Computed values

low-density amorphous InGaZnO$_4$ (4.75 g/cm³), Ga atom (bonded to 5 O at 1.88 to 2.03 Å), quenched structure 3, no defects by HSE06 on r2SCAN geometries (remark: such values missed their lab check; a learned potential made the glass) -> quadrupole coupling C_Q of ⁷¹Ga -14.9 MHz
amorphous In-Ga-Zn oxide (In:Ga:Zn = 2:1:1), Ga atom (bonded to 4 O at 1.83 to 1.86 Å), defect-free, quenched sample 5 by HSE06 on r2SCAN geometries (remark: such values missed their lab check; a learned potential made the glass) -> quadrupole coupling C_Q of ⁷¹Ga 8.3 MHz
amorphous-phase Ga$_2$O$_3$, Ga atom (bonded to 4 O; 3.88 Å from the defect) at interstitial H (charge -1; as a hydroxyl; nearest metals Ga at 2.2 Å, Ga at 2.7 Å, Ga at 3.0 Å, Ga at 3.2 Å and Ga at 3.3 Å) by LAK on r2SCAN geometries (remark: such values missed their lab check; a learned potential made the glass; metals trap two of the electrons, and in HSE06 such forms are almost never as stable as charge +1; includes a lasting rearrangement of the glass) -> quadrupole coupling C_Q of ⁷¹Ga 14.2 MHz
amorphous In-Ga-Zn oxide (In:Ga:Zn = 3:2:1), Ga atom (bonded to 4 O; 3.70 Å from the defect) at an O vacancy (charge +2; the missing O was bonded to 3 In and 1 Ga; nearest metals In at 2.1 Å, In at 2.5 Å, In at 2.5 Å, Ga at 2.8 Å and Ga at 3.7 Å) by HSE06 on r2SCAN geometries (remark: such values missed their lab check; a learned potential made the glass) -> quadrupole coupling C_Q of ⁷¹Ga -20.3 MHz
amorphous Ga-Zn oxide (Ga:Zn = 5:1), Ga atom (bonded to 4 O; 3.25 Å from the defect) at interstitial H (charge -1; as H on metal; nearest metals Ga at 1.5 Å, Ga at 2.0 Å, Ga at 3.2 Å, Zn at 3.3 Å and Ga at 3.6 Å) by HSE06 on r2SCAN geometries (remark: such values missed their lab check; a learned potential made the glass; usually not the lowest form at this charge; includes a lasting rearrangement of the glass) -> quadrupole coupling C_Q of ⁷¹Ga -25.9 MHz
amorphous In-Ga-Zn oxide (In:Ga:Zn = 2:3:1), Ga atom (bonded to 4 O; 2.61 Å from the defect) at interstitial H (charge +1; as a hydroxyl; nearest metals Ga at 2.4 Å, In at 2.4 Å, Zn at 2.5 Å, Ga at 2.6 Å and Ga at 2.9 Å) by HSE06 on r2SCAN geometries (remark: such values missed their lab check; a learned potential made the glass; the sign means little, as η is near 1) -> quadrupole coupling C_Q of ⁷¹Ga 14.9 MHz
amorphous InGaO_x (In/Ga = 1/5), Ga atom (bonded to 4 O at 1.83 to 1.89 Å) (the 3rd highest in coupling of 3 such), quenched structure 1, no defects by LAK on r2SCAN geometries (remark: such values missed their lab check; a learned potential made the glass) -> quadrupole coupling C_Q of ⁷¹Ga -12.6 MHz
amorphous Ga-Zn oxide (Ga:Zn = 2:1), Ga atom (bonded to 5 O; 3.36 Å from the defect) at interstitial H (charge +1; as a hydroxyl; nearest metals Ga at 2.4 Å, Zn at 2.5 Å, Zn at 2.5 Å, Ga at 2.7 Å and Ga at 2.8 Å) by r2SCAN (remark: such values missed their lab check; a learned potential made the glass) -> quadrupole coupling C_Q of ⁷¹Ga -7.2 MHz, field-gradient asymmetry η 0.41
a-InGaZnO (In:Ga:Zn = 1:4:1), Ga atom (bonded to 6 O at 1.91 to 2.33 Å), quenched structure 1, no defects by HSE06 on r2SCAN geometries (remark: such values missed their lab check; a learned potential made the glass) -> quadrupole coupling C_Q of ⁷¹Ga -14.0 MHz
a-InGaZnO (In:Ga:Zn = 1:3:6), Ga atom (bonded to 4 O; 3.54 Å from the defect) at an O vacancy (charge 0; the missing O was bonded to 1 In, 1 Ga and 1 Zn; nearest metals Ga at 1.7 Å, In at 1.8 Å, Zn at 2.5 Å, Zn at 3.3 Å and Zn at 3.5 Å) by r2SCAN (remark: such values missed their lab check; a learned potential made the glass) -> quadrupole coupling C_Q of ⁷¹Ga 15.2 MHz, field-gradient asymmetry η 0.12
amorphous In-Ga-Zn oxide (In:Ga:Zn = 4:2:3), Ga atom (bonded to 4 O at 1.80 to 1.92 Å), defect-free, quenched sample 1 by r2SCAN with semicore states (remark: such values missed their lab check; a learned potential made the glass) -> quadrupole coupling C_Q of ⁷¹Ga 21.6 MHz
a-InGaZnO (In:Ga:Zn = 1:3:2), Ga atom (bonded to 4 O at 1.80 to 1.92 Å), quenched structure 2, no defects by r2SCAN (remark: such values missed their lab check; a learned potential made the glass) -> quadrupole coupling C_Q of ⁷¹Ga -19.6 MHz, field-gradient asymmetry η 0.56